{"compound": "Ru7Ni3", "space_group": "P-6m2", "method": "WC", "near-Fermi-level density of states (DOS, window half-width ≈ 0.4 eV) [states/eV per atom]": 1.138, "spin polarization near E_F [%]": -17.36, "maximum site-projected spin moment [μ_B]": 0.537}
{"compound": "Cu2CdAlTe4", "space_group": "Fmm2", "method": "PBEsol", "near-Fermi-level density of states (DOS, window half-width ≈ 0.4 eV) [states/eV per atom]": 0.479}
{"compound": "Mg6Ni2Ag", "space_group": "C2/m", "method": "N12", "near-Fermi-level density of states (DOS, window half-width ≈ 0.4 eV) [states/eV per atom]": 0.431}
{"compound": "HfNbTe4", "space_group": "P-3m1", "system": "neutral Nb vacancy, 24-atom cell", "method": "r2SCAN+D3(BJ)", "near-Fermi-level density of states (DOS, window half-width ≈ 0.4 eV) [states/eV per atom]": 0.430}
{"compound": "Hf3Cu6Ga5", "space_group": "C2/m", "system": "neutral Ga vacancy (8-fold site), 28-atom cell", "method": "PBEsol", "near-Fermi-level density of states (DOS, window half-width ≈ 0.4 eV) [states/eV per atom]": 0.439}
{"compound": "Pd5ZnP", "space_group": "P4/mmm", "system": "Cl_P defect, 1 out of 4", "method": "vdW-DF2", "near-Fermi-level density of states (DOS, window half-width ≈ 0.4 eV) [states/eV per atom]": 0.413}
{"compound": "NpCo2", "space_group": "Fd-3m", "system": "La_Np defect, x_La = 12.5%", "method": "PBEsol", "remark": "doubtful", "near-Fermi-level density of states (DOS, window half-width ≈ 0.4 eV) [states/eV per atom]": 1.925, "total spin magnetic moment of the cell [μ_B]": 13.74, "maximum site-projected spin moment [μ_B]": 2.414}
{"compound": "LaPt2Zn4", "space_group": "P42/mnm", "method": "r2SCAN", "near-Fermi-level density of states (DOS, window half-width ≈ 0.4 eV) [states/eV per atom]": 0.377}
{"compound": "Ca2Zn4In3Ga", "space_group": "P-4m2", "system": "neutral Ga-on-In antisite (5-fold site), 30-atom cell", "method": "HSE06", "near-Fermi-level density of states (DOS, window half-width ≈ 0.4 eV) [states/eV per atom]": 0.306}
{"compound": "Mg2Rh5B2Ge", "space_group": "P4/mbm", "system": "Zn_Mg defect, x_Zn = 12.5%", "method": "r2SCAN", "near-Fermi-level density of states (DOS, window half-width ≈ 0.4 eV) [states/eV per atom]": 0.211}
{"compound": "Ba2TiNbO6", "space_group": "P4/mmm", "method": "HSE06", "near-Fermi-level density of states (DOS, window half-width ≈ 0.4 eV) [states/eV per atom]": 0.179}
{"compound": "ordered Hf0.5Zr1.5SnN", "space_group": "P3m1", "system": "Ti_Zr defect (site 1 of 3), 1 out of 12", "method": "r2SCAN+SOC", "remark": "doubtful", "near-Fermi-level density of states (DOS, window half-width ≈ 0.4 eV) [states/eV per atom]": 0.470}
{"compound": "Ru5Pt3", "space_group": "C2/m", "method": "PBEsol", "near-Fermi-level density of states (DOS, window half-width ≈ 0.4 eV) [states/eV per atom]": 1.121}
{"compound": "Mg2YPd4Zn", "space_group": "R-3m", "method": "AM05", "near-Fermi-level density of states (DOS, window half-width ≈ 0.4 eV) [states/eV per atom]": 0.423}
{"compound": "Ca6Ag16N", "space_group": "Im-3m", "method": "r2SCAN", "near-Fermi-level density of states (DOS, window half-width ≈ 0.4 eV) [states/eV per atom]": 0.354}
{"compound": "C15 TiCo2", "system": "Ga_Co defect, x_Ga = 6.25%", "method": "MGGAC", "near-Fermi-level density of states (DOS, window half-width ≈ 0.4 eV) [states/eV per atom]": 1.274}
{"compound": "Ba2YFe3O8", "space_group": "P4/mmm", "system": "Br substituting for O (site 1 of 3), 6.25% Br", "method": "r2SCAN+rVV10", "remark": "not the ground state", "near-Fermi-level density of states (DOS, window half-width ≈ 0.4 eV) [states/eV per atom]": 0.095, "spin polarization near E_F [%]": -25.24, "total spin magnetic moment of the cell [μ_B]": 28.55, "maximum site-projected spin moment [μ_B]": 3.817}
{"compound": "Ce4Rh12Si", "space_group": "Im-3m", "method": "MVS", "near-Fermi-level density of states (DOS, window half-width ≈ 0.4 eV) [states/eV per atom]": 0.925}
{"compound": "W3Mo4", "space_group": "I4/mmm", "system": "neutral Mo vacancy (site 1 of 2), 35-atom cell", "method": "HISS", "near-Fermi-level density of states (DOS, window half-width ≈ 0.4 eV) [states/eV per atom]": 0.398}
{"compound": "Y8As4PSe3", "space_group": "R-3m", "system": "neutral O_i defect, supercell of 32 atoms", "method": "HSE06", "near-Fermi-level density of states (DOS, window half-width ≈ 0.4 eV) [states/eV per atom]": 0.200}
{"compound": "Cr3Ge", "space_group": "Pm-3n", "method": "HSE06", "near-Fermi-level density of states (DOS, window half-width ≈ 0.4 eV) [states/eV per atom]": 0.535}
{"compound": "AuSn2Sb", "space_group": "R3m", "method": "HSE06", "remark": "doubtful", "near-Fermi-level density of states (DOS, window half-width ≈ 0.4 eV) [states/eV per atom]": 0.448}
{"compound": "AgCu2", "space_group": "Cm", "system": "neutral Cu-on-Ag antisite (site 1 of 3), 36-atom cell", "method": "HSE06", "near-Fermi-level density of states (DOS, window half-width ≈ 0.4 eV) [states/eV per atom]": 0.236}
{"compound": "TaPdNiTe3", "system": "neutral Pd-on-Ni antisite in a sheet, 36-atom cell", "method": "AM05", "remark": "doubtful", "near-Fermi-level density of states (DOS, window half-width ≈ 0.4 eV) [states/eV per atom]": 0.454}